First-principles data

HSE06@PBE gives a sheet of GeSb2S4 (remark: doubtful: differences from other cells or methods may come from unequal k-meshes, smearings or other settings) an ionization potential of 6.06 eV.
PBE0@PBE gives a 2D form of BiSbTe3 (-0.5% equibiaxial in-plane strain) (remark: doubtful: the step to a band edge, which was taken from another method's bands, may not hold here) an ionization potential of 5.49 eV.
HSE06@PBE gives a 2D form of Mo2SeS3 an ionization potential of 5.85 eV.
DFT (LDA) predicts that a 2D form of SnGeBi4Se8 has an ionization potential of 5.50 eV.
DFT-PBE gives a 2D form of WS2 (ΔL/L0 = +3.2% along the in-plane direction orthogonal to a shortest lattice vector, other dimensions clamped) an ionization potential of 5.62 eV.
DFT-PBE gives a 2D form of InSe (+1% equibiaxial in-plane strain) an ionization potential of 5.89 eV.
HSE06@PBE predicts that a 2D form of YGe2SbS5 (remark: doubtful) has an ionization potential of 5.85 eV.
DFT-PBEsol gives a 2D form of Sc2PbTe4 an ionization potential of 5.35 eV.